First-principles data

At the DFT (PBEsol) level, nickel monosilicide (NiSi) (No. 59) (biaxially strained by +2.4% in the (100) plane, cell otherwise fixed) shows an average nearest-neighbor distance of 2.391 Å, a shortest Si nearest-neighbour distance of 2.391 Å and a d$_{max}$ from Si to its first coordination shell of 2.398 Å.